Calculated properties

CaAgAs in P6̄m2, no. 187 was studied in RPA@r²SCAN, where its ΔHf equals -0.70 eV/atom. Within mBEEF, TiNi₂Au in P4/mmm, no. 123 is found to have a ΔHf of -0.35 eV/atom. Within r²SCAN+rVV10, CuSb₂Se₆ in C2/m, no. 12 is found to have a ΔHf of -0.06 eV/atom. Within PET-OMat-S (machine-learned potential), Ta₂TiSi₃C₆ in P3m1, no. 156 is found to have a ΔHf of -0.03 eV/atom. Within hybrid DFT (HSE06), Nb₂MoReSe₈ in P3m1, no. 156 (remark: doubtful: it includes the strain energy of another functional's geometry) is found to have a ΔHf of -0.70 eV/atom. Within WC, CGeSi₃ in Imm2, no. 44 (remark: doubtful: it includes the strain energy of another functional's geometry) is found to have a ΔHf of 0.16 eV/atom. Within DFT (PBEsol), SnSi2 in Fm-3m is found to have a ΔHf of 0.69 eV/atom. Within r²SCAN+rVV10, Pb₃HgSe₄ in P4/mmm, no. 123 (remark: doubtful: it includes the strain energy of another functional's geometry) is found to have a ΔHf of -0.51 eV/atom. Pt3SSe3Te2 in Cm was studied in hybrid DFT (HSE06) (remark: doubtful: it includes the strain energy of another functional's geometry), where its ΔHf equals -0.44 eV/atom. Within PET-OMat-S (machine-learned potential), ScMnFe₂C in P4/mmm, no. 123 is found to have a ΔHf of -0.19 eV/atom. Within PET-MAD-S 1.6 (machine-learned potential), Cd₂AlNS₂ in Cmc2₁, no. 36 is found to have a ΔHf of -0.90 eV/atom. NiCu₅Sn₂ in Pmm2, no. 25 was studied in mBEEF (remark: doubtful: it includes the strain energy of another functional's geometry), where its ΔHf equals -0.06 eV/atom. TiNbNiSi₃ in Amm2, no. 38 was studied in BEEF-vdW, where its ΔHf equals -0.44 eV/atom. Within MACE-MPA-0 (machine-learned potential), Ru2Rh4Ni5 in P-1 is found to have a ΔHf of 0.07 eV/atom. Within DFT-LDA, LiAl₂TaO₆ in R3̄, no. 148 (remark: doubtful: it includes the strain energy of another functional's geometry) is found to have a ΔHf of -3.10 eV/atom. MnCo₂Se₄ in C2/m, no. 12 was studied in optB88-vdW (remark: doubtful: it includes the strain energy of another functional's geometry), where its ΔHf equals -0.27 eV/atom. L12 NbIr₃ was studied in PET-OMat-S (machine-learned potential), where its ΔHf equals -0.59 eV/atom. RuRhNiAg in Cmm2 was studied in DFT (r2SCAN) (remark: doubtful: it includes the strain energy of another functional's geometry), where its ΔHf equals 0.40 eV/atom. C4H6Te4 in P21/c was studied in HSE06+D3(BJ), where its ΔHf equals 0.24 eV/atom. Within DFT (PBEsol), Fe5Pt6Co in Cmmm is found to have a ΔHf of -0.20 eV/atom. Within DFT (r2SCAN), IrCo₂NiAl₄ in R3̄m, no. 166 is found to have a ΔHf of -0.71 eV/atom. Cu2CdGeTe4 in Ama2 was studied in AM05 (remark: doubtful: it includes the strain energy of another functional's geometry), where its ΔHf equals 0.02 eV/atom. Within MACE-MPA-0 (machine-learned potential), RhPdNi2Ge2 in P4mm is found to have a ΔHf of -0.44 eV/atom. Within TM, Ag₄Sn in R3̄m, no. 166 (remark: doubtful: it includes the strain energy of another functional's geometry) is found to have a ΔHf of 0.04 eV/atom.